First-principles data

Sn3Zr5Ge (P6_3/mcm) was studied in DFT-r2SCAN, where its formation energy from the elements equals -0.78 eV per atom.
HgLiBO3 (P-1) was studied in DFT-PBEsol, where its formation energy from the elements equals -1.63 eV per atom.
MnBF6 (P2_1) was studied in r2SCAN+U+rVV10, where its formation energy from the elements equals -2.84 eV per atom.
Within DFT-r2SCAN, LuTiSiH (P4/nmm) is found to have a formation energy from the elements of -0.73 eV per atom.
Cu2BiAgI6 (C2) was studied in r2SCAN+rVV10, where its formation energy from the elements equals -0.30 eV per atom.
TlNi2S2 (I4/mmm) was studied in DFT-PBE, where its formation energy from the elements equals -0.33 eV per atom.
Within rev-vdW-DF2, GaAsTe (Pmc2_1) is found to have a formation energy from the elements of -0.20 eV per atom.
Within DFT-r2SCAN, RuTiO4 (I4_1md) is found to have a formation energy from the elements of -2.22 eV per atom.